According to DFT (r2SCAN), orthorhombic IrGaGe2 in Cmcm, #63 has a real part of the dielectric constant at a wavelength of 633 nm of 14 and an imaginary part of the dielectric constant at a wavelength of 633 nm of 23.
At the DFT (r2SCAN) level, cubic Au2HfAl in Fm-3m, #225 shows a L* (CIELAB colour) of 81, an a* value of -1, a colour coordinate b* of 11 and a chroma C* of 11.
According to r²SCAN shifted to the HSE06 gap, monoclinic Ag2MgP2S6 in C2/c, #15 has a refractive index at 589 nm normal to the ab plane of 2.25, a refractive index n_b at 589 nm of 2.62 and a refractive index along the a axis at 589 nm of 2.63.
At the r²SCAN + spin-orbit coupling level, monoclinic RbLu(NH2)4 in C2/c, #15 shows a valence-band spin-splitting energy of 0.00 meV, a spin-splitting coefficient α_VB of 0.00 eV Å, a spin splitting Δ_CB of 0.00 meV and a spin-splitting coefficient α for conduction electrons of 0.00 eV Å.
At the DFT (r2SCAN) level, Zn3In2O6 in P1 shows a bulk modulus B of 144 GPa.
At the r²SCAN+rVV10 level, rhombohedral Rb2ICl in R-3m, #166 shows an in-plane electron effective mass m*_ab of 0.41 mₑ and an effective mass of electrons along the crystallographic c axis of 0.37 mₑ.
At the DFT (r2SCAN) level, hexagonal Ba3Sr3AgZn2 in P-62m, #189 shows a computed bandgap of 0.0 eV.
According to r²SCAN+rVV10, monoclinic K2TmSbTe4 in P2/m, #10 has an electron effective mass m* of 0.26 mₑ.